Calculated properties

Rb2ReI6 (Fm-3m) by LDA (remark: not the ground state; doubtful: it includes the strain energy of another functional's geometry) => formation energy from the elements -0.9 eV/atom
AuZr (P4/mmm, No. 123) by r²SCAN => formation energy from the elements -0.5 eV/atom
V8Ga2C3N3 (P-3m1) by AM05 (remark: doubtful: it includes the strain energy of another functional's geometry) => formation energy from the elements -0.8 eV/atom
MnGeS4 (C2/m), sheet, 1 layer by r²SCAN+rVV10 => formation energy from the elements -0.6 eV/atom
Sc2CoSiGe (C2/m) by GAM (remark: doubtful: it includes the strain energy of another functional's geometry) => formation energy from the elements -0.7 eV/atom
SnAg<sub>4</sub>Se<sub>5</sub> (I4/m, No. 87) by MACE-MPA-0 (machine-learned potential) => formation energy from the elements -0.1 eV/atom
AlIn<sub>2</sub>As<sub>3</sub> (Cmc2<sub>1</sub>, No. 36) by optB88-vdW (remark: doubtful: it includes the strain energy of another functional's geometry) => formation energy from the elements -0.3 eV/atom
Ba4Cd2As3P (Cm) by GGA-PBEsol => formation energy from the elements -0.9 eV/atom
SbP<sub>3</sub>S<sub>6</sub> (Pmc2<sub>1</sub>, No. 26) by PET-OMAD-S (machine-learned potential) (remark: doubtful: it includes the strain energy of another functional's geometry) => formation energy from the elements -0.1 eV/atom
Bi<sub>2</sub>SnIn<sub>2</sub> (C2/m, No. 12) by PBEsol+D3(BJ) (remark: doubtful: it includes the strain energy of another functional's geometry) => formation energy from the elements 0.0 eV/atom
AuSrP (Immm, No. 71) by SOGGA (remark: doubtful: it includes the strain energy of another functional's geometry) => formation energy from the elements -0.8 eV/atom
CuPd<sub>3</sub>Pt<sub>2</sub> (P4/mmm, No. 123) by PET-OMat-S (machine-learned potential) => formation energy from the elements -0.1 eV/atom
BiSrSe<sub>2</sub>F (P4/nmm, No. 129), 2D form, 1 layer by rVV10 => formation energy from the elements -1.8 eV/atom
AuCuIr<sub>6</sub>Y<sub>8</sub> (I4/mmm, No. 139) by GGA-PBEsol => formation energy from the elements -0.7 eV/atom
Al<sub>3</sub>Pt<sub>2</sub>Ba<sub>2</sub> (C2/m, No. 12) by HSE => formation energy from the elements -0.9 eV/atom
zinc metatitanate (Cmc2<sub>1</sub>, No. 36) by HSE => formation energy from the elements -2.5 eV/atom [expt.: ZnTiO3 (R-3): formation enthalpy -309.1 kcal/mol, or -2.681 eV/atom (298 K)]